Computed values

At the VASP (PBEsol, Makov-Payne) level, threefold O beside Sn and La in polar HfO2 at Δμ(O) = −2 eV shows a depth of the first electron of 0.594 eV, an optical depth of the first electron of 1.62 eV and a binding energy of -0.0359 eV.